First-principles data

According to HISS, NiFBr in P21/m has a largest local spin magnetic moment μ_spin of 1.738 Bohr magnetons. According to r²SCAN, SrRuTeO6 in P312 (under uniaxial strain of -0.8% in the [0001] direction) has a largest local spin magnetic moment μ_spin of 1.300 Bohr magnetons, a strain energy per atom of 0.253 meV per atom and a stress along the uniaxial loading direction (positive for tension) of -0.715 GPa. At the r2SCAN0 level, Al3VO4Cl4 in Fmm2 (on the lattice of Sc3VO4Cl4) shows a largest local spin magnetic moment μ_spin of 1.711 Bohr magnetons. According to HSE06, GdNbO4 in P2/c has a largest local spin magnetic moment μ_spin of 6.944 Bohr magnetons. According to LDA, CaMnBr6 in C2 has a largest local spin magnetic moment μ_spin of 3.002 Bohr magnetons. At the HSE06 level, Ag3UO4 in I4/mmm shows a largest local spin magnetic moment μ_spin of 0.821 Bohr magnetons. At the AK13 level, Cs2KCuF6 in Fm-3m (biaxially strained by -1.6% in the (111) plane) shows a largest local spin magnetic moment μ_spin of 1.122 Bohr magnetons. At the AM05 level, PtNi3O6 in R3 shows a largest local spin magnetic moment μ_spin of 1.238 Bohr magnetons.